Computed values

Task: estimate the r2SCAN+rVV10//rev-vdW-DF2 result for the reaction Ir(C2H4)2(Cp)* → Ir(C2H4)(Cp)* + C2H4* on Ir(211) precovered with 7.7 NH per nm² (cell cross-section 1.82 nm^2) (remark: the same calculation in rev-vdW-DF2 missed its lab check on clean surfaces' barriers; an adsorbate's ring lies on the surface, and has nearly left its metal; the barrier may be too high, as the path starts above the reactants' lowest state; DFT didn't follow the whole path).
Answer: intrinsic activation energy of the surface step, from the adsorbed reactant 0.74 eV

Task: estimate the RPBE//rev-vdW-DF2 result for CH3N(ads) → CH2N(ads) + H(ads) on NiSi(010) (Ni/Si termination, b < a < c) (remark: the barrier may be too low, as DFT didn't follow the whole path).
Answer: intrinsic activation energy of the surface step, from the adsorbed reactant 1.40 eV

Q: What does optB88-vdW//rev-vdW-DF2 give for the reaction cyclo[CH2CH2CH2CHCHCH]* → chd* + H* on Si/Ti-terminated Ti5Si3(0001) (chd: 1,3-cyclohexadiene) (remark: the same calculation in rev-vdW-DF2 missed its lab check; the program warned about an electronic state)?
A: The intrinsic activation energy of the surface step, from the adsorbed reactant is 0.69 eV.

Q: What does optB88-vdW//rev-vdW-DF2 give for the reaction CoCp(CO)2* → CoCp(CO)* + CO* on Co/Si-terminated CoSi(100) precovered with 15.4 H per nm² (cell cross-section 1.56 nm^2) (remark: the same calculation in rev-vdW-DF2 missed its lab check on clean surfaces' barriers; the barrier may be too high, as the path starts above the reactants' lowest state)?
A: The intrinsic activation energy of the surface step, from the adsorbed reactant is 0.77 eV, the transition-state energy relative to the gas-phase reactant is -0.72 eV and the transition-state energy relative to that on the clean surface, both referenced to the gas phase is 1.19 eV.

Q: What does rev-vdW-DF2 give for the surface reaction H2O2(ads) → 2 OH(ads) on Rh(111) with 1.9 EtCp per nm² coadsorbed (cell cross-section 1.57 nm^2) (remark: this method missed its lab check on clean surfaces' barriers; the top lies below the separated reactants or products)?
A: The intrinsic activation energy of the surface step, from the adsorbed reactant is -0.02 eV and the activation energy of the reverse reaction from the separately adsorbed products is 2.82 eV.

Q: What does r2SCAN+rVV10//rev-vdW-DF2 give for the reaction TiCpCl3* → TiCpCl2* + Cl* on Al-terminated γ-TiAl(110) precovered with 3.7 CH3CH(CH2)CH3 per nm² (cell cross-section 1.37 nm^2) (remark: the same calculation in rev-vdW-DF2 missed its lab check on clean surfaces' barriers; the surface itself rearranges; the barrier may be too high, as the path starts above the reactants' lowest state; the energy of spin polarization is rev-vdW-DF2's; the layer rearranges into a higher form than its reference, and a lower one may exist; may include a further rebuilding of the surface; the slab's lower magnetic state isn't used)?
A: The intrinsic activation energy of the surface step, from the adsorbed reactant is 0.71 eV.

Task: estimate the RPBE//rev-vdW-DF2 result for loss of one H atom from adsorbed CHNH2 to the surface, forming CNH2* and H*, on Al-terminated Ni2Al3(10-11).
Answer: intrinsic activation energy of the surface step, from the adsorbed reactant 1.61 eV

Task: estimate the RPBE//rev-vdW-DF2 result for the dissociation of adsorbed H2O into adsorbed OH and H on N(CH3)2-precovered Mo(321) (3.6 N(CH3)2 per nm²) (cell cross-section 1.11 nm^2).
Answer: intrinsic activation energy of the surface step, from the adsorbed reactant 0.45 eV, activation energy of the reverse reaction from the separately adsorbed products 2.08 eV and transition-state energy relative to that on the clean surface, both referenced to the gas phase 0.46 eV

Task: estimate the r2SCAN+rVV10//rev-vdW-DF2 result for the reaction Pt(CO)* → Pt* + CO* on Si-terminated PtSi(011) (axes b < a < c) precovered with 5.1 Cl per nm² (1.58 nm² cell) (remark: the same calculation in rev-vdW-DF2 missed its lab check on clean surfaces' barriers; the surface itself rearranges).
Answer: intrinsic activation energy of the surface step, from the adsorbed reactant 1.50 eV, activation energy of the reverse reaction from the separately adsorbed products 0.07 eV and transition-state energy relative to that on the clean surface, both referenced to the gas phase 0.67 eV

Task: estimate the optB88-vdW//rev-vdW-DF2 result for the reaction Al(Me-amd)Cl* → AlCl* + Me-amd* on Al-terminated NiAl(100) (Me-amd: N,N'-dimethylacetamidinate) (remark: the same calculation in rev-vdW-DF2 missed its lab check).
Answer: intrinsic activation energy of the surface step, from the adsorbed reactant 0.72 eV

Task: estimate the rev-vdW-DF2 result for HCHO(ads) → CH2(ads) + O(ads) on Me-amd-precovered (3.1 nm⁻²) Ru(0001) (1.59 nm² cell, Me-amd: N,N'-dimethylacetamidinate) (remark: this method missed its lab check on clean surfaces' barriers).
Answer: intrinsic activation energy of the surface step, from the adsorbed reactant 0.87 eV and activation energy of the reverse reaction from the separately adsorbed products 1.98 eV

Task: estimate the rev-vdW-DF2 result for the reaction Ni(CO)4* → Ni(CO)3* + CO* on Ni-terminated δ-Ni2Si(100) (axes b < a < c) precovered with 7.6 H per nm² (1.05 nm² cell) (remark: this method missed its lab check on clean surfaces' barriers; the layer rearranges into a higher form than its reference, and a lower one may exist; an adsorbed state may be short-lived; it may split as it lands; the barrier may be too high, as the path starts above the reactants' lowest state).
Answer: intrinsic activation energy of the surface step, from the adsorbed reactant 0.52 eV

Q: What does rev-vdW-DF2 give for the H-transfer step from adsorbed CH2CCH2 to the Pt(111) surface, CH2CCH2* → CH2CCH* + H* (remark: this method missed its lab check)?
A: The intrinsic activation energy of the surface step, from the adsorbed reactant is 0.76 eV and the transition-state energy relative to the gas-phase reactant is -1.66 eV.

Q: What does optB88-vdW//rev-vdW-DF2 give for the reaction CoO(iPr-amd)* → Co(iPr-amd)* + O* on Co(0001) (iPr-amd: N,N'-diisopropylacetamidinate) (remark: the same calculation in rev-vdW-DF2 missed its lab check; the barrier may be far too high, as the path may not begin at the reactant's lowest pose)?
A: The intrinsic activation energy of the surface step, from the adsorbed reactant is 0.67 eV.

Q: What does r2SCAN+rVV10//rev-vdW-DF2 give for the ZrCl* → Zr* + Cl* elementary step on the (110) facet of ZrAl3 in the D0₂₃ structure (Al termination) (remark: the same calculation in rev-vdW-DF2 missed its lab check)?
A: The intrinsic activation energy of the surface step, from the adsorbed reactant is 1.34 eV.

Q: What does RPBE//rev-vdW-DF2 give for the reaction SiH3Cl* → SiH2Cl* + H* on Si-terminated NbSi2(10-12) precovered with 7.8 CH3 per nm² (1.53 nm² cell) (remark: the surface itself rearranges; the layer rearranges into a higher form than its reference, and a lower one may exist; may include a further rebuilding of the surface; the reactant is unbound in this method, so this means little)?
A: The intrinsic activation energy of the surface step, from the adsorbed reactant is 0.05 eV.

Task: estimate the r2SCAN+rVV10//rev-vdW-DF2 result for Si(CH3)3(ads) → Si(CH3)2(ads) + CH3(ads) on η2-phase CuAl(001), Al/Cu-terminated, Miller indices referred to axes b < c < a (remark: the same calculation in rev-vdW-DF2 missed its lab check).
Answer: intrinsic activation energy of the surface step, from the adsorbed reactant 0.81 eV

Q: What does RPBE//rev-vdW-DF2 give for the reaction C2H4* → 2 CH2* on Si-terminated HfSi(210) (axes b < c < a)?
A: The intrinsic activation energy of the surface step, from the adsorbed reactant is 1.59 eV and the transition-state energy relative to the gas-phase reactant is 1.32 eV.

Q: What does optB88-vdW//rev-vdW-DF2 give for the reaction Mo(C6H6)2* → Mo(cyclo[CCHCHCHCHCH])(C6H6)* + H* on Mo/Si-terminated tetragonal MoSi2(110) (remark: the same calculation in rev-vdW-DF2 missed its lab check)?
A: The intrinsic activation energy of the surface step, from the adsorbed reactant is 0.45 eV and the transition-state energy relative to the gas-phase reactant is -0.55 eV.

Q: What does r2SCAN+rVV10//rev-vdW-DF2 give for the elementary step CH3N(CH2)CH2CH2N* → CH2N(CH2)CH2CH2N* + H* at the Co/Si-terminated (110) surface of CoSi2 (remark: the same calculation in rev-vdW-DF2 missed its lab check)?
A: The intrinsic activation energy of the surface step, from the adsorbed reactant is 1.08 eV.

Q: What does rev-vdW-DF2 give for Cl transfer to the surface (SiH2Cl2* → SiH2Cl* + Cl*) on the Si-terminated Mo3Si(110) slab with a preadsorbed Br layer of 7.4 atoms nm⁻² (cell cross-section 1.35 nm^2) (remark: this method missed its lab check on clean surfaces' barriers)?
A: The intrinsic activation energy of the surface step, from the adsorbed reactant is 2.22 eV, the activation energy of the reverse reaction from the separately adsorbed products is 0.96 eV and the transition-state energy relative to the gas-phase reactant is 1.92 eV.

Task: estimate the r2SCAN+rVV10//rev-vdW-DF2 result for dissociation of adsorbed CH3N(CH2)CH2CH(CH3)O into adsorbed CH3NCH2CH(CH3)O and CH2 on the (101) surface of θ-CuAl2, Al/Cu-terminated (remark: the same calculation in rev-vdW-DF2 missed its lab check; the surface itself rearranges).
Answer: intrinsic activation energy of the surface step, from the adsorbed reactant 1.09 eV

Q: What does r2SCAN+rVV10//rev-vdW-DF2 give for loss of one H atom from adsorbed SiH2F2 to the surface, forming SiHF2* and H*, on Si-terminated Mo5Si3(110) (remark: the same calculation in rev-vdW-DF2 missed its lab check; the barrier may be too low, as DFT didn't follow the whole path; it probably has a faster way to split)?
A: The intrinsic activation energy of the surface step, from the adsorbed reactant is 0.05 eV and the transition-state energy relative to the gas-phase reactant is -1.34 eV.

Q: What does RPBE//rev-vdW-DF2 give for the elementary step SiH3Cl* → SiH3* + Cl* on NiSi2(111) (Si termination) with PF3 pre-adsorbed at 1.7 per nm² (cell cross-section 1.15 nm^2) (remark: only an estimate, as no saddle converged; the reactant is unbound in this method, so this means little)?
A: The intrinsic activation energy of the surface step, from the adsorbed reactant is 0.67 eV.